DFT-r2SCAN predicts that InSnBi (P-43m) (remark: doubtful) has a DOS near EF (about ±0.4 eV) of 0.547 states/eV per atom.
r²SCAN+SOC gives Pd1 Sn1 Ti6 (P3) (remark: doubtful: the average over energy may be far from the value at the Fermi level itself, and can even change the other way) a DOS near EF (about ±0.4 eV) of 1.081 states/eV per atom.
DFT-r2SCAN predicts that Ti4VGe3 (I4/mcm) has a DOS near EF (about ±0.4 eV) of 0.778 states/eV per atom.
DFT-HSE06 gives Co1 Ge2 Ir1 Ti2 (Pmc21) a DOS near EF (about ±0.4 eV) of 0.501 states/eV per atom.
DFT-PBEsol gives NbMoSn2S8 (C2/m) a DOS near EF (about ±0.4 eV) of 0.462 states/eV per atom.
DFT-PBEsol gives Li3 Mg1 Pt4 Zn4 (Cm) a DOS near EF (about ±0.4 eV) of 0.244 states/eV per atom, a Hill shear modulus of 45.29 GPa, a Hill Young's modulus EH of 120.6 GPa, a Poisson's ratio (Voigt–Reuss–Hill average) of 0.331, a longitudinal sound velocity vl (polycrystalline) of 4.049 km/s and a transverse wave speed cT in a polycrystalline solid of 2.034 km/s.
LAK predicts that Nb1 Pt1 S8 Sn2 (P2/m) has a DOS near EF (about ±0.4 eV) of 0.276 states/eV per atom.
r²SCAN+rVV10 predicts that Pd1 V2 (Cmcm) has a DOS near EF (about ±0.4 eV) of 1.001 states/eV per atom.
vdW-DF3-opt2 gives Au3 C6 K1 N6 Pd1 (P312) (remark: doubtful: the average over energy may be far from the value at the Fermi level itself, and can even change the other way) a DOS near EF (about ±0.4 eV) of 0.329 states/eV per atom.
DFT-PBEsol predicts that Nb7Ni6 μ phase (pressurized to 20 GPa) has a DOS near EF (about ±0.4 eV) of 0.918 states/eV per atom.
DFT-PBEsol gives Hf1 Zn3 Zr2 (I4/mmm) (56% unlike-species pairs, I4/mmm ordering) a DOS near EF (about ±0.4 eV) of 0.475 states/eV per atom and a ΔE relative to the P4/mmm configuration of -0.091 meV/atom.
DFT-r2SCAN gives B1 Fe5 Ge2 (I4/mcm) (same cell size and shape as Fe5BSi2) a DOS near EF (about ±0.4 eV) of 0.586 states/eV per atom, a spin polarisation near the Fermi level of -61.24 %, a Hill shear modulus of 101.9 GPa, a Hill Young's modulus EH of 269.1 GPa, an elastic stiffness c11 of 390.4 GPa and an elastic stiffness c12 of 232.0 GPa.
DFT-PBEsol gives Ni3Ti-type TiPt3 ([0001]–[11-20] shear strain: +1.12%) a DOS near EF (about ±0.4 eV) of 0.560 states/eV per atom, an E(ε) − E(0) of 0.581 meV/atom and a shearing stress (τ) of 1.114 GPa.
DFT-PBEsol gives Cu8 Ti3 (C2/m) a DOS near EF (about ±0.4 eV) of 0.723 states/eV per atom, a spin polarisation near the Fermi level of 3.03 % and a maximum atom-resolved spin moment of 0.229 Bohr magnetons.
DFT-r2SCAN predicts that Bi1 In2 Ni3 (P-6m2) has a DOS near EF (about ±0.4 eV) of 0.480 states/eV per atom.
DFT-PBEsol predicts that Ca3 Co1 Mn2 P6 Ru3 (F222) has a DOS near EF (about ±0.4 eV) of 0.564 states/eV per atom.
DFT-r2SCAN gives Co3 Ni1 Si6 W2 (R3m) a DOS near EF (about ±0.4 eV) of 0.453 states/eV per atom.
rev-vdW-DF2 predicts that WNbSeTe3 (P3m1) (+0.75% shear strain between [1-100] and [11-20]) has a DOS near EF (about ±0.4 eV) of 0.513 states/eV per atom, an E(ε) − E(0) of 0.084 meV/atom and a shearing stress (τ) of 0.183 GPa.
PBEsol+SOC predicts that Al1 Co1 Ni1 Ti1 (P4/nmm) has a DOS near EF (about ±0.4 eV) of 0.805 states/eV per atom and a ΔE relative to the F-43m configuration of 71.93 meV/atom.
WC predicts that Au1 In1 Sr1 (Pnma) has a DOS near EF (about ±0.4 eV) of 0.508 states/eV per atom.
r²SCAN+D3(BJ) predicts that Al5 Ga1 Ge4 Rh2 Y6 (Amm2) has a DOS near EF (about ±0.4 eV) of 0.277 states/eV per atom.
DFT-PBEsol predicts that Co1 Nb1 Ta1 (P4/nbm) has a DOS near EF (about ±0.4 eV) of 0.959 states/eV per atom.
vdW-DF3-opt2 gives Al4 Co1 La1 (Cmcm) a DOS near EF (about ±0.4 eV) of 0.458 states/eV per atom.
mBEEF predicts that Mo3Si5C8 (P3m1) has a DOS near EF (about ±0.4 eV) of 0.328 states/eV per atom.